Crystal	System	Functional	Remark	Result
chlorinated monoclinic HfO2(-111) surface with 2.3 terminal and 6.9 bridging Cl atoms per nm²	tetrakis(ethylmethylamido)hafnium adsorbed, 1.31 nm² surface unit cell	transition-state theory on r²SCAN+rVV10	not checked against measurements; includes the strain of a crowded layer	activation energy for molecular desorption from the Arrhenius equation at 250 °C 0.71 eV; log10 of the desorption prefactor of the molecularly adsorbed species in s⁻¹ at 250 °C 19.2; log10 of the molecular desorption rate constant in s⁻¹ at 150 °C 10.7; log10 of the molecular desorption rate constant in s⁻¹ at 250 °C 12.3
amorphous SiO2 with 4.1 OH/nm²	bis(ethylcyclopentadienyl)ruthenium adsorbed on a full inhibitor layer of (dimethylamino)dimethyl(3,3,3-trifluoropropyl)silane (bound by SiMe2(C2H4CF3)(NMe2) + H* → SiC5H10F3* + C2H7N; 2.1 per nm²), less one molecule per cell,, 1.45 nm² surface unit cell	transition-state theory on r²SCAN+rVV10	not checked against measurements; one patch of a glass that a learned potential made; the slab has a lower form; with estimated vibrations	activation energy for molecular desorption from the Arrhenius equation at 250 °C 1.04 eV; log10 of the desorption prefactor of the molecularly adsorbed species in s⁻¹ at 250 °C 18.2; log10 of the molecular desorption rate constant in s⁻¹ at 150 °C 5.8; log10 of the molecular desorption rate constant in s⁻¹ at 250 °C 8.2; log10 of the molecular desorption rate constant in s⁻¹ at 350 °C 9.8